DFT results

Task: estimate the RPBE result for GeHfO₃ in Pm3̄m (in the GeTiO₃ lattice).
Answer: computed lowest direct band-gap energy E_dir 1.977 eV

Task: estimate the HSE06 result for SiSSe in P3m1 (on the lattice of GeSSe).
Answer: computed lowest direct band-gap energy E_dir 2.164 eV